Relaxed structures from a DFT study of interstitial C at the coincidence interface of Al3Sc(111) with N-terminated wurtzite AlN(000-1)

They can include metastable forms and reference structures, such as a clean host or a free molecule. Learned potentials proposed many of the starting structures, and made any amorphous part.

A periodic cell (Al133CN52Sc27), relaxed in r2SCAN with the first 42 atoms held:
213
Lattice="11.5584 0 0 -5.7792 10.0099 0 0.4357 -1.8215 26.6868" pbc="T T T"
Al 9.463 2.091 21.524
N 1.896 -0.734 21.646
N 5.02 0.044 21.645
N 8.093 0.797 21.587
N -0.288 1.554 21.588
N 5.932 3.157 21.632
N -2.54 3.924 21.591
N 0.586 4.606 21.641
N 3.678 5.422 21.628
N -1.651 6.96 21.646
N 4.521 8.515 21.634
N 2.839 2.342 21.706
N 6.767 6.238 21.708
N 1.432 7.695 21.701
Al 0.093 -0.245 22.242
Al 3.24 0.523 22.241
Al 6.345 1.363 22.238
Al 4.173 3.673 22.249
Al -1.172 5.153 22.244
Al 1.919 5.875 22.246
Al 4.947 6.727 22.242
Al -3.413 7.491 22.241
Al -0.34 8.261 22.237
Al 8.54 -0.987 22.253
Al 1.031 2.829 22.266
Al 7.252 4.425 22.26
Al 2.216 -0.417 24.783
Al 5.123 -0.433 24.786
Al 5.075 4.538 24.823
Al 2.209 4.629 24.821
Al -2.12 7.066 24.789
Al 3.72 7.064 24.816
Al 8.05 -0.421 24.884
Al 10.939 -0.405 24.853
Al 6.552 2.018 24.858
Al 0.74 2.106 24.886
Sc 3.612 2.074 24.883
Al 7.989 4.525 24.888
Al -0.712 4.599 24.859
Sc 6.587 7.032 24.88
Sc 0.801 7.121 24.885
Sc 9.444 2.069 24.973
Al 3.236 2.228 0.536
Al 4.674 4.724 0.519
Al 1.774 4.762 0.539
Al 0.33 7.249 0.522
Al 6.108 7.22 0.536
Al -1.115 9.744 0.534
Al 1.812 9.742 0.536
Al -3.988 9.752 0.534
Al 4.691 9.75 0.517
Sc 6.128 2.203 0.572
Al 9.032 2.227 0.573
Sc 0.368 2.261 0.576
Al 7.547 4.723 0.571
Al -1.106 4.761 0.574
Sc 3.233 7.242 0.577
Sc -2.58 7.251 0.576
Al 0.349 0.583 2.919
Sc 3.23 0.578 2.913
Al 6.127 0.571 2.913
Sc 9.023 0.567 2.911
Al -1.096 3.083 2.937
Al 1.791 3.086 2.918
Al 4.676 3.075 2.917
Al 7.57 3.074 2.93
Al -2.552 5.582 2.934
Sc 0.346 5.592 2.915
Al 3.229 5.585 2.925
Sc 6.111 5.581 2.909
Al -3.997 8.084 2.914
Al -1.108 8.089 2.919
Al 1.794 8.086 2.924
Al 4.675 8.081 2.919
Al 1.777 1.421 5.283
Al 4.682 1.421 5.27
Al 7.58 1.408 5.271
Al 10.455 1.411 5.298
Al 0.349 3.936 5.294
Sc 3.232 3.922 5.287
Al 6.124 3.932 5.27
Sc 9.014 3.922 5.319
Al -1.093 6.428 5.289
Al 1.789 6.43 5.296
Al 4.669 6.432 5.292
Al 7.55 6.425 5.281
Al -2.55 8.926 5.276
Sc 0.349 8.933 5.276
Al 3.234 8.925 5.303
Sc 6.121 8.925 5.269
Al 4.632 -0.227 7.646
Sc 6.185 2.249 7.587
Al 4.724 4.784 7.618
Sc -2.597 7.248 7.625
Al 0.316 7.255 7.637
Al 7.534 -0.26 7.676
Al 1.805 -0.201 7.655
Al 10.453 -0.223 7.667
Al 3.259 2.208 7.667
Al 9.018 2.249 7.695
Sc 0.334 2.309 7.658
Al -1.113 4.775 7.694
Al 1.808 4.753 7.678
Al 7.572 4.772 7.683
Sc 3.225 7.26 7.704
Al 6.113 7.314 7.68
Al 4.745 3.003 9.793
Al -1.277 8.184 9.847
Al 0.438 0.691 9.918
Al 1.97 3.071 9.974
Al 7.598 3.135 10.04
Al 1.676 8.069 10.045
Al 4.645 8.188 10.038
Al -4.062 8.323 10.029
Al 5.774 0.514 10.096
Sc 8.857 0.588 10.11
Al 3.321 5.522 10.08
Al -2.531 5.606 10.088
Sc 0.372 5.551 10.068
Sc 6.187 5.685 10.093
Al -1.121 3.106 10.152
C 4.79 1.776 11.423
Sc 3.142 0.474 11.95
Sc 3.99 3.655 12.248
Sc 11.593 -0.566 12.307
Al 0.793 2.663 12.324
Al -3.295 7.268 12.347
Sc -0.117 8.084 12.283
Al 6.565 1.622 12.367
Al 9.32 2.244 12.445
Al 7.458 4.434 12.44
Al -1.294 5.017 12.433
Al 1.97 6.152 12.424
Al 4.776 6.639 12.423
Al 2.925 8.837 12.443
N 3.228 0.513 14.18
N 6.377 1.327 14.276
N 0.986 2.833 14.269
N -3.447 7.434 14.29
N 0.119 -0.259 14.381
N 9.455 2.07 14.37
N 4.113 3.609 14.356
N 7.238 4.402 14.377
N -1.192 5.147 14.367
N 1.906 5.907 14.364
N 4.997 6.672 14.366
N -0.315 8.245 14.35
N 2.786 9.015 14.395
Al 1.927 -0.758 14.818
Al 5 0.046 14.795
Al 2.783 2.292 14.799
Al -1.654 6.953 14.846
Al 8.13 0.791 14.882
Al -0.332 1.54 14.865
Al 5.894 3.119 14.858
Al -2.541 3.872 14.883
Al 0.581 4.63 14.851
Al 3.671 5.392 14.893
Al 6.773 6.185 14.863
Al 1.462 7.717 14.876
Al 4.554 8.469 14.891
N 1.923 -0.755 16.734
N 5.008 0.042 16.718
N 2.784 2.311 16.716
N 8.124 0.803 16.807
N -0.327 1.565 16.793
N 5.902 3.107 16.759
N -2.541 3.868 16.811
N 0.579 4.628 16.758
N 3.676 5.408 16.791
N 6.787 6.199 16.765
N -1.66 6.957 16.752
N 1.448 7.713 16.772
N 4.561 8.481 16.787
Al 8.559 -1.023 17.296
Al 0.137 -0.256 17.265
Al 3.235 0.535 17.287
Al 6.325 1.318 17.288
Al 9.46 2.079 17.34
Al 1.034 2.843 17.289
Al 4.113 3.603 17.28
Al 7.221 4.407 17.288
Al -1.191 5.169 17.282
Al 1.897 5.922 17.306
Al 5.012 6.69 17.314
Al -3.432 7.466 17.3
Al -0.327 8.249 17.274
N 8.544 -1.029 19.196
N 0.136 -0.259 19.173
N 3.233 0.542 19.197
N 6.315 1.322 19.183
N 1.058 2.845 19.189
N 4.125 3.614 19.191
N 7.217 4.431 19.191
N -1.184 5.185 19.183
N 1.895 5.923 19.207
N 5.007 6.703 19.213
N -3.432 7.469 19.207
N -0.324 8.253 19.192
N 9.462 2.083 19.334
Al 1.909 -0.75 19.743
Al 5.002 0.03 19.744
Al 8.044 0.731 19.683
Al -0.215 1.531 19.682
Al 5.903 3.131 19.739
Al -2.565 3.989 19.682
Al 0.582 4.632 19.747
Al 3.676 5.413 19.734
Al -1.648 6.972 19.741
Al 4.551 8.495 19.738
Al 2.826 2.337 19.774
Al 6.773 6.219 19.775
Al 1.436 7.7 19.766

A periodic cell (Al133CN52Sc27), relaxed in r2SCAN with the first 42 atoms held:
213
Lattice="11.5584 0 0 -5.7792 10.0099 0 0.4357 -1.8215 26.6868" pbc="T T T"
Al 9.463 2.091 21.524
N 1.896 -0.734 21.646
N 5.02 0.044 21.645
N 8.093 0.797 21.587
N -0.288 1.554 21.588
N 5.932 3.157 21.632
N -2.54 3.924 21.591
N 0.586 4.606 21.641
N 3.678 5.422 21.628
N -1.651 6.96 21.646
N 4.521 8.515 21.634
N 2.839 2.342 21.706
N 6.767 6.238 21.708
N 1.432 7.695 21.701
Al 0.093 -0.245 22.242
Al 3.24 0.523 22.241
Al 6.345 1.363 22.238
Al 4.173 3.673 22.249
Al -1.172 5.153 22.244
Al 1.919 5.875 22.246
Al 4.947 6.727 22.242
Al -3.413 7.491 22.241
Al -0.34 8.261 22.237
Al 8.54 -0.987 22.253
Al 1.031 2.829 22.266
Al 7.252 4.425 22.26
Al 2.216 -0.417 24.783
Al 5.123 -0.433 24.786
Al 5.075 4.538 24.823
Al 2.209 4.629 24.821
Al -2.12 7.066 24.789
Al 3.72 7.064 24.816
Al 8.05 -0.421 24.884
Al 10.939 -0.405 24.853
Al 6.552 2.018 24.858
Al 0.74 2.106 24.886
Sc 3.612 2.074 24.883
Al 7.989 4.525 24.888
Al -0.712 4.599 24.859
Sc 6.587 7.032 24.88
Sc 0.801 7.121 24.885
Sc 9.444 2.069 24.973
Al 3.223 2.211 0.535
Al 1.761 4.743 0.537
Al 4.662 4.708 0.522
Al 0.315 7.231 0.518
Al 6.094 7.203 0.538
Al -4 9.735 0.535
Al -1.127 9.726 0.534
Al 1.801 9.725 0.535
Al 4.679 9.732 0.517
Sc 0.355 2.242 0.574
Sc 6.116 2.186 0.572
Al 9.02 2.21 0.571
Al -1.121 4.743 0.575
Al 7.533 4.707 0.572
Sc -2.595 7.234 0.578
Sc 3.219 7.225 0.577
Al 0.323 0.546 2.917
Sc 3.208 0.545 2.913
Al 6.101 0.541 2.913
Sc 8.993 0.536 2.908
Al 4.653 3.041 2.917
Al 7.544 3.044 2.932
Al -1.123 3.054 2.931
Al 1.766 3.056 2.912
Sc 6.088 5.549 2.915
Al -2.577 5.554 2.938
Sc 0.321 5.566 2.912
Al 3.204 5.556 2.924
Al 4.653 8.048 2.924
Al -4.023 8.053 2.92
Al -1.135 8.056 2.921
Al 1.768 8.053 2.92
Al 1.749 1.379 5.268
Al 4.647 1.374 5.275
Al 7.54 1.36 5.278
Al 10.414 1.371 5.271
Al 0.312 3.894 5.272
Sc 3.19 3.879 5.275
Al 6.081 3.883 5.288
Sc 8.976 3.88 5.32
Al -1.127 6.383 5.298
Al 1.755 6.381 5.305
Al 4.638 6.38 5.295
Al 7.519 6.379 5.296
Al -2.576 8.874 5.284
Sc 0.311 8.882 5.269
Al 3.197 8.872 5.293
Sc 6.088 8.881 5.289
Al 10.375 -0.269 7.62
Al 3.197 2.158 7.642
Sc 6.12 2.168 7.619
Sc 0.278 2.263 7.588
Al 4.659 4.688 7.637
Al 4.593 -0.303 7.655
Al 7.489 -0.332 7.68
Al 1.778 -0.248 7.67
Al 8.959 2.203 7.682
Al -1.136 4.717 7.696
Al 1.779 4.685 7.677
Al 7.521 4.689 7.696
Sc -2.625 7.178 7.661
Al 0.288 7.197 7.667
Sc 3.201 7.204 7.707
Al 6.08 7.229 7.68
Al 0.341 0.637 9.796
Al 4.642 2.845 9.835
Al -1.282 8.08 9.923
Al 5.925 0.371 10.032
Al -1.2 3.042 10.041
Al 1.69 7.971 10.034
Al -4.107 8.213 9.972
Sc 8.86 0.543 10.094
Al 1.987 2.771 10.098
Al 7.502 3.037 10.085
Sc 0.378 5.411 10.107
Al 3.273 5.45 10.051
Sc 6.109 5.586 10.069
Al 4.659 8.157 10.083
Al -2.589 5.514 10.156
C 1.395 1.28 11.42
Sc 3.349 0.51 11.95
Sc 0.163 -0.34 12.259
Sc 4.201 3.889 12.284
Al -3.167 7.387 12.307
Sc 0.027 8.364 12.295
Al 6.469 1.539 12.37
Al 0.625 2.877 12.371
Al 7.407 4.385 12.434
Al -1.281 4.948 12.44
Al 1.992 6.162 12.431
Al 4.793 6.676 12.423
Al 2.965 8.865 12.435
Al 9.323 2.245 12.452
N 3.271 0.559 14.181
N -3.405 7.472 14.246
N 6.402 1.329 14.323
N 0.99 2.871 14.275
N 8.606 -0.979 14.387
N 0.147 -0.215 14.377
N 9.459 2.083 14.392
N 4.124 3.642 14.351
N 7.248 4.428 14.367
N -1.197 5.171 14.361
N 1.912 5.941 14.374
N 5.034 6.727 14.364
N -0.287 8.268 14.358
Al 1.956 -0.717 14.803
Al 5.023 0.064 14.818
Al 2.791 2.328 14.791
Al 5.914 3.129 14.849
Al 6.807 6.222 14.845
Al -1.622 6.981 14.839
Al 8.152 0.801 14.898
Al -0.321 1.571 14.883
Al -2.536 3.888 14.886
Al 0.586 4.665 14.858
Al 3.688 5.441 14.882
Al 1.488 7.74 14.884
Al 4.599 8.513 14.893
N 1.941 -0.735 16.723
N 5.018 0.057 16.735
N 2.794 2.335 16.712
N -1.646 6.976 16.748
N 8.14 0.812 16.822
N -0.313 1.586 16.805
N 5.914 3.127 16.755
N -2.533 3.885 16.813
N 0.587 4.651 16.762
N 3.693 5.433 16.782
N 6.81 6.222 16.751
N 1.466 7.736 16.778
N 4.581 8.505 16.79
Al 8.578 -1.008 17.305
Al 0.155 -0.236 17.268
Al 3.247 0.557 17.287
Al 6.338 1.335 17.286
Al 9.47 2.095 17.344
Al 1.046 2.865 17.292
Al 4.126 3.624 17.274
Al 7.231 4.427 17.285
Al -1.184 5.187 17.284
Al 1.911 5.941 17.305
Al 5.031 6.712 17.307
Al -3.414 7.486 17.298
Al -0.313 8.265 17.279
N 8.554 -1.022 19.202
N 0.147 -0.248 19.175
N 3.238 0.554 19.197
N 6.321 1.333 19.184
N 1.065 2.857 19.191
N 4.132 3.626 19.187
N 7.223 4.443 19.189
N -1.179 5.196 19.184
N 1.904 5.933 19.206
N 5.018 6.713 19.209
N -3.424 7.481 19.205
N -0.316 8.261 19.196
N 9.468 2.093 19.337
Al 1.916 -0.739 19.745
Al 5.008 0.04 19.742
Al 8.049 0.739 19.681
Al -0.208 1.541 19.683
Al 5.909 3.14 19.738
Al -2.56 3.997 19.683
Al 0.589 4.643 19.747
Al 3.684 5.422 19.733
Al -1.641 6.981 19.742
Al 4.561 8.503 19.739
Al 2.832 2.348 19.774
Al 6.78 6.228 19.775
Al 1.444 7.708 19.767

A slab (Al133CN52Sc27, net moment 2.3 μB), relaxed in r2SCAN with the first 42 atoms held:
213
Lattice="11.5584 0 0 -5.7792 10.0099 0 0 0 37.7" pbc="T T F"
N 8.093 0.797 13.529
N -0.288 1.554 13.53
Al 9.463 2.091 13.466
N 9.018 3.924 13.533
N 5.02 0.044 13.587
N 2.839 2.342 13.647
N 5.932 3.157 13.574
N 0.586 4.606 13.583
N 3.678 5.422 13.57
N 6.767 6.238 13.65
N -1.651 6.96 13.588
N 1.432 7.695 13.643
N 4.521 8.515 13.576
N -3.883 9.276 13.588
Al 3.24 0.523 14.183
Al 6.345 1.363 14.18
Al 1.031 2.829 14.208
Al 4.173 3.673 14.19
Al 7.252 4.425 14.202
Al -1.172 5.153 14.186
Al 1.919 5.875 14.188
Al 4.947 6.727 14.184
Al -3.413 7.491 14.183
Al -0.34 8.261 14.179
Al 2.761 9.023 14.195
Al 5.872 9.765 14.184
Al -2.12 7.066 16.731
Al -3.563 9.593 16.725
Al -0.656 9.577 16.728
Al 6.552 2.018 16.8
Al 0.74 2.106 16.828
Sc 3.612 2.074 16.824
Al 5.075 4.538 16.765
Al 7.989 4.525 16.83
Al -0.712 4.599 16.801
Al 2.209 4.629 16.763
Sc 6.587 7.032 16.822
Sc 0.801 7.121 16.827
Al 3.72 7.064 16.758
Al 2.271 9.589 16.826
Al 5.16 9.605 16.795
Sc 9.444 2.069 16.915
C 1.436 1.163 6.17
N 0.451 0.202 6.289
N 2.745 0.778 6.252
N 1.089 2.546 6.389
N 4.21 3.698 6.515
N 1.927 5.891 6.52
N 5.04 6.748 6.49
N -3.395 7.439 6.534
N -0.328 8.214 6.506
N 6.343 1.336 6.612
N 7.245 4.426 6.599
N -1.184 5.114 6.581
N 2.746 9.041 6.608
Al 0.54 4.62 6.828
Al 3.79 5.439 6.833
Al 6.782 6.264 6.843
Al -1.63 6.923 6.822
Al 1.427 7.754 6.842
Al 8.072 0.792 6.913
N 9.367 2.111 6.879
Al 2.96 2.517 6.93
Al 5.899 3.102 6.874
Al 9.035 3.926 6.945
Al 4.392 8.371 6.877
Al -3.826 9.145 6.87
Al -0.543 9.961 6.88
Al -0.484 1.64 7.013
N 0.641 4.589 8.748
N 4.947 0.03 8.765
N 2.834 2.348 8.817
N 5.927 3.169 8.846
N 3.673 5.463 8.814
N 6.796 6.199 8.816
N -1.643 6.959 8.834
N 1.445 7.674 8.806
N 4.617 8.553 8.762
N -3.87 9.289 8.781
N -0.299 1.578 8.915
N 8.083 0.781 9.004
Al 9.407 2.1 9.014
N 8.986 3.933 8.95
Al 6.295 1.345 9.197
Al 4.151 3.673 9.243
Al -1.166 5.179 9.183
Al 5.03 6.73 9.214
Al -3.411 7.466 9.213
Al -0.331 8.232 9.213
Al 2.782 8.982 9.187
Al 3.224 0.551 9.293
Al 1.073 2.842 9.304
Al 7.217 4.444 9.321
Al 1.914 5.919 9.284
Al -5.629 9.778 9.297
N 3.228 0.549 11.211
N 6.286 1.338 11.164
N 1.069 2.856 11.206
N 4.131 3.645 11.192
N 7.217 4.45 11.232
N -1.148 5.186 11.156
N 1.898 5.922 11.205
N 5.013 6.726 11.176
N -3.426 7.482 11.188
N -0.312 8.265 11.182
N 2.783 8.959 11.163
N 5.917 9.754 11.196
N 9.47 2.096 11.409
Al 8.071 0.763 11.456
Al 9.02 3.963 11.54
Al -0.256 1.554 11.575
Al 5.907 3.135 11.648
Al 3.688 5.435 11.64
Al -1.637 6.968 11.619
Al 5.014 0.039 11.656
Al 2.837 2.354 11.683
Al 0.586 4.64 11.675
Al 6.779 6.237 11.669
Al 1.445 7.713 11.651
Al 4.546 8.5 11.657
Al -3.869 9.261 11.668
Sc 0.806 0.428 19.222
Al 3.676 0.388 19.168
Sc 6.568 0.367 19.22
Al 9.471 0.384 19.202
Al -0.662 2.932 19.205
Al 2.208 2.934 19.17
Al 5.119 2.895 19.151
Al 7.977 2.896 19.205
Sc -2.147 5.419 19.224
Al 0.767 5.409 19.151
Sc 3.67 5.41 19.225
Al 6.544 5.381 19.172
Al -3.547 7.925 19.171
Al -0.683 7.912 19.167
Al 2.255 7.909 19.17
Al 5.122 7.923 19.151
Al 5.114 1.233 21.55
Sc 0.783 3.753 21.55
Sc -2.106 8.744 21.55
Al -0.653 1.238 21.568
Al 2.226 1.242 21.558
Al 8.006 1.233 21.564
Al -2.114 3.748 21.57
Al 3.667 3.745 21.557
Sc 6.548 3.733 21.557
Al -3.56 6.241 21.564
Al -0.67 6.244 21.554
Al 2.234 6.242 21.557
Al 5.118 6.24 21.563
Al -4.993 8.748 21.56
Al 0.785 8.74 21.552
Sc 3.678 8.74 21.552
Al 0.78 2.071 23.921
Sc 3.672 2.074 23.916
Al 6.565 2.082 23.932
Sc 9.453 2.074 23.934
Al -0.664 4.571 23.931
Al 2.23 4.577 23.922
Al 5.114 4.578 23.923
Al 8.004 4.572 23.93
Al -2.11 7.071 23.918
Sc 0.785 7.077 23.912
Al 3.68 7.07 23.916
Sc 6.564 7.074 23.942
Al -3.557 9.578 23.91
Al -0.659 9.584 23.913
Al 2.231 9.583 23.923
Al 5.121 9.581 23.919
Sc 0.781 0.396 26.278
Al 3.666 0.387 26.254
Sc 6.569 0.419 26.254
Al 9.463 0.417 26.311
Al -0.68 2.896 26.319
Al 2.235 2.894 26.289
Al 5.126 2.931 26.283
Al 8.002 2.917 26.326
Sc -2.105 5.403 26.288
Al 0.787 5.42 26.278
Sc 3.675 5.414 26.298
Al 6.568 5.382 26.317
Al -3.541 7.907 26.307
Al -0.671 7.916 26.257
Al 2.243 7.916 26.265
Al 5.122 7.912 26.305
Al 4.998 1.31 28.487
Al 0.79 8.654 28.481
Sc 0.795 3.745 28.6
Al -0.644 6.256 28.639
Al 2.194 1.216 28.687
Al 8.143 1.334 28.684
Al 3.662 3.787 28.709
Al -3.539 6.206 28.681
Al 2.247 6.241 28.684
Al 5.11 6.225 28.693
Al -4.975 8.747 28.669
Sc 3.659 8.748 28.655
Sc -2.055 8.771 28.683
Al -0.659 1.234 28.786
Al -2.08 3.738 28.8
Sc 6.537 3.712 28.788
Al 6.392 0.342 30.502
Sc 3.808 2 30.959
Al -0.468 4.677 31.025
Al -2.126 6.827 30.953
Al 3.699 7.025 31.029
Sc 6.579 6.996 31.009
Sc 0.783 7.276 30.951
Al 5.255 9.571 30.977
Al 0.848 2.034 31.054
Al 4.91 4.648 31.139
Al -3.649 9.584 31.084
Al 2.225 4.589 31.156

A slab (Al133N52Sc27, net moment 6.4 μB), relaxed in r2SCAN with the first 42 atoms held:
212
Lattice="11.5584 0 0 -5.7792 10.0099 0 0 0 37.7" pbc="T T F"
N 8.093 0.797 13.529
N -0.288 1.554 13.53
Al 9.463 2.091 13.466
N 9.018 3.924 13.533
N 5.02 0.044 13.587
N 2.839 2.342 13.647
N 5.932 3.157 13.574
N 0.586 4.606 13.583
N 3.678 5.422 13.57
N 6.767 6.238 13.65
N -1.651 6.96 13.588
N 1.432 7.695 13.643
N 4.521 8.515 13.576
N -3.883 9.276 13.588
Al 3.24 0.523 14.183
Al 6.345 1.363 14.18
Al 1.031 2.829 14.208
Al 4.173 3.673 14.19
Al 7.252 4.425 14.202
Al -1.172 5.153 14.186
Al 1.919 5.875 14.188
Al 4.947 6.727 14.184
Al -3.413 7.491 14.183
Al -0.34 8.261 14.179
Al 2.761 9.023 14.195
Al 5.872 9.765 14.184
Al -2.12 7.066 16.731
Al -3.563 9.593 16.725
Al -0.656 9.577 16.728
Al 6.552 2.018 16.8
Al 0.74 2.106 16.828
Sc 3.612 2.074 16.824
Al 5.075 4.538 16.765
Al 7.989 4.525 16.83
Al -0.712 4.599 16.801
Al 2.209 4.629 16.763
Sc 6.587 7.032 16.822
Sc 0.801 7.121 16.827
Al 3.72 7.064 16.758
Al 2.271 9.589 16.826
Al 5.16 9.605 16.795
Sc 9.444 2.069 16.915
N 3.239 0.558 6.539
N 4.131 3.629 6.521
N 1.901 5.938 6.539
N 5.011 6.72 6.536
N -3.426 7.482 6.497
N -0.327 8.25 6.541
N 6.361 1.324 6.615
N 1.015 2.86 6.556
N 7.237 4.403 6.558
N -1.213 5.167 6.571
N 2.781 9.037 6.569
N -5.651 9.793 6.559
N 9.461 2.086 6.814
Al 2.781 2.408 6.832
Al 5.866 3.082 6.849
Al 0.525 4.617 6.845
Al 6.837 6.248 6.848
Al -1.7 6.927 6.835
Al 5.057 0.079 6.875
Al 8.104 0.79 6.856
Al -0.293 1.621 6.874
Al 9.056 3.904 6.878
Al 3.698 5.368 6.858
Al 1.493 7.777 6.861
Al 4.507 8.536 6.863
Al -3.854 9.218 6.854
N 4.982 0.008 8.812
Al 9.456 2.087 8.833
N 2.83 2.318 8.802
N 5.921 3.164 8.816
N 0.606 4.665 8.813
N 3.671 5.463 8.802
N 6.772 6.198 8.79
N -1.642 6.998 8.81
N 1.422 7.707 8.798
N 4.603 8.49 8.802
N -3.876 9.299 8.799
N -0.287 1.547 8.888
N 8.99 3.926 8.891
N 8.118 0.79 8.963
Al 6.329 1.338 9.169
Al 1.054 2.857 9.196
Al 4.134 3.637 9.203
Al -1.184 5.197 9.188
Al -3.427 7.486 9.2
Al 2.787 8.993 9.188
Al 3.232 0.549 9.293
Al 7.221 4.425 9.295
Al 1.895 5.942 9.292
Al 5.019 6.71 9.288
Al -0.33 8.246 9.294
Al 5.916 9.771 9.287
N 6.3 1.341 11.149
N 3.232 0.546 11.216
N 1.061 2.861 11.164
N 4.126 3.64 11.169
N 7.218 4.446 11.209
N -1.175 5.195 11.156
N 1.906 5.937 11.209
N 5.013 6.711 11.205
N -3.433 7.479 11.175
N -0.313 8.257 11.217
N 2.778 8.966 11.16
N 5.91 9.751 11.195
Al 8.087 0.78 11.457
Al -0.26 1.564 11.55
N 9.472 2.1 11.455
Al 9.018 3.95 11.548
Al 5.904 3.133 11.638
Al 0.579 4.637 11.643
Al -1.65 6.965 11.641
Al 5.019 0.05 11.655
Al 2.819 2.354 11.658
Al 3.682 5.421 11.651
Al 6.785 6.226 11.681
Al 1.452 7.718 11.677
Al 4.545 8.503 11.658
Al -3.875 9.265 11.662
Sc 0.806 0.428 19.222
Al 3.676 0.388 19.168
Sc 6.568 0.367 19.22
Al 9.471 0.384 19.203
Al -0.662 2.932 19.205
Al 2.207 2.934 19.171
Al 5.119 2.895 19.151
Al 7.976 2.897 19.205
Sc -2.147 5.419 19.224
Al 0.766 5.409 19.151
Sc 3.67 5.41 19.225
Al 6.544 5.381 19.172
Al -3.547 7.925 19.17
Al -0.683 7.912 19.167
Al 2.255 7.909 19.17
Al 5.122 7.923 19.151
Al 5.114 1.232 21.55
Sc -2.106 8.744 21.55
Al -0.653 1.238 21.568
Al 2.225 1.242 21.558
Al 8.006 1.233 21.564
Al -2.115 3.748 21.57
Al 3.667 3.745 21.557
Sc 6.548 3.733 21.557
Sc 0.782 3.753 21.55
Al -3.56 6.241 21.564
Al -0.671 6.244 21.554
Al 2.234 6.242 21.557
Al 5.117 6.24 21.563
Al -4.993 8.748 21.56
Al 0.785 8.74 21.552
Sc 3.677 8.739 21.552
Al 0.78 2.071 23.921
Sc 3.671 2.074 23.916
Al 6.564 2.082 23.932
Sc 9.453 2.074 23.934
Al -0.664 4.571 23.931
Al 2.23 4.577 23.922
Al 5.114 4.578 23.923
Al 8.003 4.572 23.93
Al -2.111 7.071 23.918
Sc 0.784 7.077 23.912
Al 3.68 7.07 23.916
Sc 6.564 7.074 23.943
Al -3.557 9.578 23.91
Al -0.659 9.584 23.913
Al 2.231 9.583 23.923
Al 5.12 9.581 23.919
Sc 0.781 0.396 26.278
Al 3.666 0.387 26.255
Sc 6.569 0.419 26.254
Al 9.463 0.417 26.311
Al -0.68 2.896 26.319
Al 2.235 2.894 26.289
Al 5.126 2.931 26.283
Al 8.002 2.917 26.326
Sc -2.105 5.403 26.288
Al 0.787 5.42 26.278
Sc 3.675 5.414 26.298
Al 6.568 5.382 26.317
Al -3.541 7.907 26.308
Al -0.671 7.916 26.257
Al 2.243 7.916 26.265
Al 5.121 7.912 26.305
Al 4.998 1.31 28.487
Al 0.79 8.654 28.481
Sc 0.795 3.745 28.6
Al -0.645 6.255 28.639
Al 2.194 1.216 28.687
Al 8.142 1.334 28.684
Al 3.662 3.788 28.709
Al -3.539 6.206 28.681
Al 2.247 6.241 28.684
Al 5.11 6.225 28.693
Al -4.975 8.747 28.669
Sc 3.659 8.748 28.655
Sc -2.055 8.771 28.684
Al -0.659 1.234 28.785
Al -2.08 3.738 28.8
Sc 6.537 3.712 28.788
Al 6.392 0.341 30.502
Sc 3.808 2 30.959
Al -0.468 4.675 31.026
Al -2.127 6.825 30.953
Al 3.699 7.025 31.029
Sc 6.578 6.996 31.009
Sc 0.783 7.276 30.951
Al 5.255 9.572 30.977
Al 0.847 2.034 31.054
Al 4.91 4.648 31.139
Al -3.65 9.584 31.084
Al 2.225 4.59 31.156
